First-principles data

Calculations on the reaction O-AlEt(OH)* + H2O → O-Al(OH)2* + C2H6 (co-reactant's ligand exchange; following O-H* + AlEt3 → O-AlEt2* + C2H6 and then O-AlEt2* + H2O → O-AlEt(OH)* + C2H6; the grafted Al is bonded to one O and one OH of the surface) on α-cristobalite SiO$_2$(101) surface with 4.9 single silanol groups/nm² (1.63 nm² surface cell) with transition-state theory on HSE06-D3(BJ)//r2SCAN+rVV10 with a ωB97M-V cluster correction (remark: r2SCAN+rVV10 missed its lab check on barriers) yield a log10 of the number of barrier crossings per second per free site from the gas at 1 Torr and 200 °C of -2.7, a log10 of the number of barrier crossings per second per free site from the gas at 1 Torr and 300 °C of -1.9, a log10 of the number of barrier crossings per second per free site from the gas at 1 Torr and 400 °C of -1.3, a log10 of the rate constant (s⁻¹) for reaction from the adsorbed state at 100 °C of -6.2, a log10 of the rate constant (s⁻¹) for reaction from the adsorbed state at 200 °C of -2.2 and a log10 of the rate constant (s⁻¹) for reaction from the adsorbed state at 300 °C of 0.4.